DFT results

Q: What does ωB97M(2)//PBE0-D3(BJ) give for the gas-phase reaction AlEt3(PMe3) → AlEt3 + PMe3 (remark: this method missed its lab check)?
A: The bond dissociation enthalpy at 298 K is 92.4 kJ/mol.

Q: What does PBE0-D3(BJ) give for the gas-phase reaction BiCl2Br → BiCl2 + Br (remark: not checked against measurements)?
A: The bond dissociation enthalpy at 298 K is 252.6 kJ/mol and the reaction entropy at 298 K and 1 bar is 126 J/(mol K).

Task: estimate the ωB97M-V//PBE0-D3(BJ) result for the gas-phase reaction S(NH2)2 → S(NH2) + NH2 (remark: not checked against measurements).
Answer: bond dissociation enthalpy at 298 K 254.6 kJ/mol, Gibbs energy of reaction at 298 K and 1 bar 205 kJ/mol, Gibbs energy of reaction at 500 K and 1 bar 170 kJ/mol and Gibbs energy of reaction at 700 K and 1 bar 137 kJ/mol

Q: What does ωB97M-V//PBE0-D3(BJ) give for the gas-phase reaction SiF4(thf) → SiF4 + THF (thf: tetrahydrofuran) (remark: not checked against measurements)?
A: The bond dissociation enthalpy at 298 K is 25.8 kJ/mol, the Gibbs energy of reaction at 298 K and 1 bar is -18 kJ/mol, the Gibbs energy of reaction at 500 K and 1 bar is -50 kJ/mol and the Gibbs energy of reaction at 700 K and 1 bar is -82 kJ/mol.

Q: What does ωB97M(2)//PBE0-D3(BJ) give for the gas-phase reaction GaCl2(NHEt) → GaCl2 + NHEt (remark: not checked against measurements)?
A: The bond dissociation enthalpy at 298 K is 344.0 kJ/mol.

Task: estimate the PBE0-D3(BJ) result for the gas-phase reaction NbMeF4 → NbF4 + Me (remark: not checked against measurements).
Answer: bond dissociation enthalpy at 298 K 225.9 kJ/mol and reaction entropy at 298 K and 1 bar 152 J/(mol K)

Q: What does CCSD(T)//PBE0-D3(BJ) give for the gas-phase reaction GeCl2(NMe2)2 → GeCl2(NMe2) + NMe2 (remark: not checked against measurements)?
A: The bond dissociation enthalpy at 298 K is 310.8 kJ/mol.

Task: estimate the ωB97M-V//PBE0-D3(BJ) result for the gas-phase reaction SnF4(C2H4) → SnF4 + C2H4 (remark: not checked against measurements; a ligand is only loosely held).
Answer: bond dissociation enthalpy at 298 K 34.0 kJ/mol, Gibbs energy of reaction at 298 K and 1 bar -2 kJ/mol, Gibbs energy of reaction at 500 K and 1 bar -28 kJ/mol and Gibbs energy of reaction at 700 K and 1 bar -54 kJ/mol

Q: What does ωB97M-V//PBE0-D3(BJ) give for the gas-phase reaction Ru(PhEt)(chd) → Ru(chd) + PhEt (PhEt: ethylbenzene, chd: 1,3-cyclohexadiene) (remark: not checked against measurements; unsure, as CCSD(T) disagrees)?
A: The bond dissociation enthalpy at 298 K is 307.3 kJ/mol, the Gibbs energy of reaction at 298 K and 1 bar is 248 kJ/mol, the Gibbs energy of reaction at 500 K and 1 bar is 207 kJ/mol and the Gibbs energy of reaction at 700 K and 1 bar is 167 kJ/mol.

Task: estimate the r²SCAN-D4//PBE0-D3(BJ) result for the gas-phase reaction FeI → Fe + I (remark: a ground state's spin is unsure).
Answer: bond dissociation enthalpy at 298 K 246.5 kJ/mol

Q: What does r²SCAN-D4//PBE0-D3(BJ) give for the gas-phase reaction AuCl(PMe3) → AuCl + PMe3 (remark: this method missed its lab check)?
A: The bond dissociation enthalpy at 298 K is 315.7 kJ/mol.

Task: estimate the CCSD(T)//PBE0-D3(BJ) result for the gas-phase reaction YCp2(OSiMe3) → YCp2 + OSiMe3 (remark: not checked against measurements; the program warned about an electronic state).
Answer: bond dissociation enthalpy at 298 K 568.6 kJ/mol

Task: estimate the ωB97M-V//PBE0-D3(BJ) result for the gas-phase reaction IrCl(cod) → IrCl + cod (cod: 1,5-cyclooctadiene) (remark: not checked against measurements; unsure, as CCSD(T) disagrees; spin-orbit coupling is treated only roughly).
Answer: bond dissociation enthalpy at 298 K 396.5 kJ/mol, Gibbs energy of reaction at 298 K and 1 bar 340 kJ/mol, Gibbs energy of reaction at 500 K and 1 bar 300 kJ/mol and Gibbs energy of reaction at 700 K and 1 bar 262 kJ/mol

Task: estimate the CCSD(T)//PBE0-D3(BJ) result for the gas-phase reaction RhCp(CO)(py) → RhCp(CO) + pyridine (py: pyridine) (remark: not checked against measurements; a ground state's spin is unsure).
Answer: bond dissociation enthalpy at 298 K 158.8 kJ/mol

Task: estimate the ωB97M(2)//PBE0-D3(BJ) result for the gas-phase reaction ZnH(CF3) → ZnH + CF3 (remark: the same calculation in ωB97M-V missed its lab check).
Answer: bond dissociation enthalpy at 298 K 312.1 kJ/mol

Task: estimate the PBE0-D3(BJ) result for the gas-phase reaction SiMe3F → SiMe3 + F.
Answer: bond dissociation enthalpy at 298 K 640.6 kJ/mol and reaction entropy at 298 K and 1 bar 143 J/(mol K)